| Crystal | Space group | Case | Method | Calculated E_gap [eV] |
|---|---|---|---|---|
| tetragonal In3Sc2Ca(101) slab | P4/mmm | 13.6 Å thin film | HSE06 hybrid DFT | 0.00 |
| monoclinic PtNi3Rh | Cm | - | GGA-PBEsol | 0.00 |
| IrZn2Ge | P63/mmc | (0001) surface, 4.1 Å film | r2SCAN+rVV10 | 0.00 |
| tetragonal Al6GaInRh8 | I4/mmm | - | GGA-PBEsol | 0.00 |
| SrSiV2O8 | P-3 | - | WC | 2.92 |
| monoclinic ZnHgSSe(010) slab | Pm | 10.1 Å thin film | DFT-LDA | 1.09 |
| orthorhombic AuPdMg3(001) slab | Cmcm | 9.4 Å thin film | GGA-PBEsol | 0.00 |
| orthorhombic AlInAsSb(100) slab | Pmmn | 7.5 Å thin film | HISS | 0.00 |